14H-carborundum, sodium interstitial
functional: the study of a defect (r²SCAN, against HSE06's band edges)
defect formation energy at mid-gap under the most favorable growth conditions: 5.17 eV

Rb2Zn3S4 [Ibam]
functional: HSE06 hybrid DFT
calculated smallest direct band-gap energy E_g,dir: 3.74 eV
calculated fundamental gap including spin–orbit effects: 3.72 eV
density: 3.72 g/cm^3
energy above the convex hull of competing phases: -21 meV atom⁻¹

BeSnP2 [I-42d]
functional: r2SCAN meta-GGA
optical dielectric constant calculated with r2SCAN: 9.81

Ag2In2SiS6 [Cc], (110) surface
functional: r2SCAN meta-GGA
surface energy σ: 0.3 J/m^2

Ce4Te3S4 [C2/m]
functional: r²SCAN+rVV10
Wulff-averaged surface energy: 0.546 J/m^2
nanoparticle formation energy (size 5 nm): -1.843 eV atom⁻¹

Hf5N4 [P-3m1]
functional: r2SCAN meta-GGA
volume: 13 Å³ per atom

FeTaO4 [I41md]
functional: r2SCAN meta-GGA
spin-phonon shift at the Brillouin zone centre: 21 1/cm
lowest Γ-point optical phonon frequency across both magnetic orders: 86 1/cm

AgZn2AlSe4 [I-4], neutral vacant selenium site
functional: r2SCAN meta-GGA
total magnetic moment change ΔM upon vacancy formation: 0.00 μ_B

Nd2Fe4Co13 [R3m]
functional: r2SCAN meta-GGA
elongation of the equilibrium crystal habit: 1.051
flatness of the equilibrium crystal shape: 1
relative area of the most exposed facet family in the Wulff construction: 36 %
Wulff-averaged surface energy: 1.95 J/m^2
nanoparticle formation energy (size 5 nm): 0.162 eV atom⁻¹
sphericity (Wulff construction): 0.96

Ti5In2C3 [R-3m]
functional: r2SCAN meta-GGA
density: 5.98 g/cm^3
energy above the convex hull of competing phases: 1 meV atom⁻¹
atomisation energy per atom: 5.96 eV atom⁻¹
DOS at E_F: 0.28 per eV per atom

LiCaNi2Ge2(0001) slab [P-3m1]
functional: RPA, on RPBE's structures
ΔE_ads of CO at the RPA level: -0.84 eV

hcp copper
functional: r²SCAN+rVV10
magnetic moment: 0.0 μ_B/atom

SmMgPt [P-62m]
functional: r2SCAN meta-GGA
density: 9.32 g/cm^3
energy above the convex hull of competing phases: -49 meV atom⁻¹
DOS at E_F: 0.81 per eV per atom

In3AlO6 [Ia-3]
functional: HSE06 hybrid DFT
formation energy: -1.9 eV atom⁻¹

In5Te6 [C2/m]
functional: r²SCAN+rVV10
bulk modulus B_0: 44 GPa

Lu3SeS2 [P-3m1]
functional: r²SCAN+rVV10
density: 9.27 g/cm^3
energy above the convex hull of competing phases: 16 meV atom⁻¹
atomisation energy per atom: 5.78 eV atom⁻¹
DOS at E_F: 0.44 per eV per atom

Zr12Al12C4S [R3m], without spin polarization
functional: r2SCAN meta-GGA
calculated E_g: 0.0 eV

Cs2ZnTe2 [Ibam]
functional: r²SCAN+rVV10
bulk modulus B_0: 18 GPa

La11V4O26(010) slab [P-1]
functional: r2SCAN meta-GGA
remark: on (010), next to La and O
dissociation barrier of adsorbed H2 (r2SCAN): 0.62 eV
r2SCAN H2(g) dissociative chemisorption barrier: 0.515 eV
TS energy for H2 bond scission calculated with the r2SCAN meta-GGA: 0.51 eV

Y3HgSe2 [Immm]
functional: r²SCAN+rVV10
volume: 25 Å³ per atom

Th4Ru7Sb6(110) slab [Im-3m]
functional: r²SCAN+rVV10
surface energy σ: 1.7 J/m^2

RbHf2Se6(011) slab [Immm]
functional: r2SCAN meta-GGA
workfunction: 5.4 eV

ScPtAl2 [Cmcm]
functional: r2SCAN meta-GGA
G: 65 GPa
E: 166 GPa

Chevrel-phase Mo3Se4(10-11) slab
functional: RPBE
remark: on (10−11), next to Mo
DFT-RPBE CO2 dissociation barrier starting from the gas-phase molecule: 2.055 eV
DFT-RPBE transition state energy for dissociative chemisorption of CO2: 2.05 eV
RPBE dissociative adsorption energy of CO2 (adjacent fragments): 1.50 eV

AgMgGaTe3 [Cc]
functional: r²SCAN+rVV10
volume: 31 Å³ per atom

K2MgZnF6 [P4/mmm]
functional: r2SCAN meta-GGA
magnetic moment: 0.0 μ_B/atom

B20 PtAl [P213], (100) surface, sites: 1
functional: RPA, on RPBE's structures
RPA adsorption energy of H: -0.15 eV

PtGeSe [Pca2_1]
functional: an optimally tuned hybrid (PBE-based)
optimally tuned short-range exact-exchange fraction: 17.4 %
spatial spread of the Wannier orbital on which the hybrid functional is tuned: 5.10 Å²

Sr2MgTeO6 [C2/m]
functional: r²SCAN+U, scaled to measurement
r2SCAN+U-derived photon energy of Mn(II) emission: 2.04 eV

LaMoO4 [P2_1/c]
functional: r2SCAN meta-GGA
optical dielectric constant calculated with r2SCAN: 6.07

Sr5Nb5O17 [Pnnm]
functional: r2SCAN meta-GGA
bulk modulus B_0: 118 GPa

Mg2HgTe3 [I-4m2]
functional: r2SCAN meta-GGA
magnetic moment: 0.0 μ_B/atom